Calculated properties

1. F5OSbV in I4mm: r2SCAN+U crystal density 2.66 g cm⁻³, signed distance to the hull of all other phases (positive above) 96 meV atom⁻¹
2. CMgMn3 in P4mm: r²SCAN crystal density 4.99 g cm⁻³, E_coh per atom 3.86 eV atom⁻¹, density of states at the Fermi level 0.343 per eV per atom
3. AgSe3Ta in Cmcm: r2SCAN+D4 crystal density 8.27 g cm⁻³, signed distance to the hull of all other phases (positive above) 16 meV atom⁻¹, density of states at the Fermi level 0.03 per eV per atom
4. BrIrTe in P3m1: r²SCAN crystal density 8.07 g cm⁻³, signed distance to the hull of all other phases (positive above) 21 meV atom⁻¹, E_coh per atom 3.91 eV atom⁻¹
5. LaRuSi2 in P21/m: r²SCAN crystal density 6.42 g cm⁻³, signed distance to the hull of all other phases (positive above) -28 meV atom⁻¹, E_coh per atom 5.77 eV atom⁻¹, density of states at the Fermi level 0.42 per eV per atom
6. Nb2Ir2GaAs in I-42d: r²SCAN crystal density 11.03 g cm⁻³, E_coh per atom 6.18 eV atom⁻¹
7. AcN2Pr in Pna21: r²SCAN crystal density 7.15 g cm⁻³, signed distance to the hull of all other phases (positive above) 35 meV atom⁻¹
8. MnCuSb2 in P-3m1: r²SCAN crystal density 7.43 g cm⁻³, signed distance to the hull of all other phases (positive above) 45 meV atom⁻¹, E_coh per atom 3.13 eV atom⁻¹, density of states at the Fermi level 0.40 per eV per atom
9. LaNi2O6Sb in P63/m: r2SCAN+rVV10 crystal density 5.96 g cm⁻³, signed distance to the hull of all other phases (positive above) 27 meV atom⁻¹, E_coh per atom 5.43 eV atom⁻¹
10. AlCo3U2 in P63/mmc: r²SCAN crystal density 12.91 g cm⁻³, signed distance to the hull of all other phases (positive above) 51 meV atom⁻¹, E_coh per atom 5.00 eV atom⁻¹, density of states at the Fermi level 1.02 per eV per atom [expt.: density 12.97 g/cm³ (MgZn2 type, X-ray density)]
11. EuMgPt in Pnma: r²SCAN crystal density 9.06 g cm⁻³, signed distance to the hull of all other phases (positive above) -81 meV atom⁻¹, E_coh per atom 4.07 eV atom⁻¹, density of states at the Fermi level 0.54 per eV per atom
12. B4Mn3Re in Pm: r²SCAN crystal density 9.13 g cm⁻³, E_coh per atom 5.69 eV atom⁻¹, density of states at the Fermi level 0.314 per eV per atom
13. SrPtZn2 in R-3m: r²SCAN crystal density 8.55 g cm⁻³, signed distance to the hull of all other phases (positive above) 73 meV atom⁻¹, E_coh per atom 3.16 eV atom⁻¹, density of states at the Fermi level 0.50 per eV per atom
14. M'-type gadolinium orthotantalate: GGA-PBE crystal density 8.60 g cm⁻³, signed distance to the hull of all other phases (positive above) -51 meV atom⁻¹, E_coh per atom 7.28 eV atom⁻¹
15. dibarium ferrite (Ba2Fe2O5) in I-42m: r2SCAN+rVV10 crystal density 5.90 g cm⁻³, E_coh per atom 5.51 eV atom⁻¹
16. AlGaPt in Pnma: r²SCAN crystal density 10.29 g cm⁻³, signed distance to the hull of all other phases (positive above) 118 meV atom⁻¹, E_coh per atom 4.73 eV atom⁻¹, density of states at the Fermi level 0.31 per eV per atom
17. B2Mn2W in P42/mnm: r²SCAN crystal density 10.56 g cm⁻³, signed distance to the hull of all other phases (positive above) 42 meV atom⁻¹, E_coh per atom 5.72 eV atom⁻¹, density of states at the Fermi level 0.30 per eV per atom
18. Mn2O6Te in P21212: r2SCAN+U crystal density 5.64 g cm⁻³, signed distance to the hull of all other phases (positive above) 20 meV atom⁻¹ [expt.: Mn2O6Te (trirutile, P42/mnm): density 5.69 g/cm³ (powder, 293 K, pycnometry)]
19. IrPtSr in Imma: r²SCAN crystal density 13.56 g cm⁻³, E_coh per atom 5.51 eV atom⁻¹, density of states at the Fermi level 0.50 per eV per atom
20. AgCs2F6K in Fm-3m: r2SCAN+rVV10 crystal density 4.60 g cm⁻³, signed distance to the hull of all other phases (positive above) -40 meV atom⁻¹, E_coh per atom 3.51 eV atom⁻¹
21. CdLi2P2Sr in Pmc21: GGA-PBEsol crystal density 3.87 g cm⁻³
22. SrHgCd in P-6m2: r²SCAN crystal density 7.65 g cm⁻³, signed distance to the hull of all other phases (positive above) -4 meV atom⁻¹, E_coh per atom 1.58 eV atom⁻¹, density of states at the Fermi level 0.62 per eV per atom
23. B2Be3Ga2S9 in Cc: r²SCAN crystal density 2.98 g cm⁻³, signed distance to the hull of all other phases (positive above) 40 meV atom⁻¹, E_coh per atom 4.34 eV atom⁻¹
24. Al3Re3Ru2V2 in P4mm, no spin: r²SCAN crystal density 11.38 g cm⁻³, E_coh per atom 6.04 eV atom⁻¹, density of states at the Fermi level 0.59 per eV per atom
25. V2Fe3IrBe2 in Pn-3m: r²SCAN crystal density 9.19 g cm⁻³, E_coh per atom 4.95 eV atom⁻¹, density of states at the Fermi level 0.54 per eV per atom
26. Ba2Cl2Cu3O4 in I4/mmm: r²SCAN crystal density 4.66 g cm⁻³, signed distance to the hull of all other phases (positive above) -1 meV atom⁻¹, E_coh per atom 4.48 eV atom⁻¹
27. cobalt(III) oxide hydroxide (CoO(OH)) in P63mc: r2SCAN+rVV10 crystal density 5.02 g cm⁻³, signed distance to the hull of all other phases (positive above) -22 meV atom⁻¹, E_coh per atom 4.54 eV atom⁻¹ [expt.: CoO(OH) (NaHF2 type, R-3m): density 4.92 g/cm³ (X-ray density, X-ray powder diffraction)]
28. CoFeP2 in Pmc21: r²SCAN crystal density 6.57 g cm⁻³, signed distance to the hull of all other phases (positive above) 5 meV atom⁻¹, E_coh per atom 4.52 eV atom⁻¹, density of states at the Fermi level 0.26 per eV per atom
29. rubidium tetraperoxoniobate (Rb3Nb(O2)4) in I-42m: r²SCAN crystal density 3.95 g cm⁻³, signed distance to the hull of all other phases (positive above) 78 meV atom⁻¹, E_coh per atom 4.14 eV atom⁻¹
30. copper(II) oxysulfate (Cu2O(SO4)) in C2/m: r2SCAN+rVV10 crystal density 4.25 g cm⁻³, signed distance to the hull of all other phases (positive above) 22 meV atom⁻¹, E_coh per atom 4.32 eV atom⁻¹ [expt.: density 4.171 g/cm³ (dolerophanite, 298 K, X-ray density, X-ray diffraction)]
31. FeO3Rb in P63/mmc: r2SCAN+U crystal density 4.13 g cm⁻³, signed distance to the hull of all other phases (positive above) 110 meV atom⁻¹
32. TaIrSi in Pnma, no spin: GGA-PBE crystal density 14.88 g cm⁻³, E_coh per atom 7.49 eV atom⁻¹, density of states at the Fermi level 0.20 per eV per atom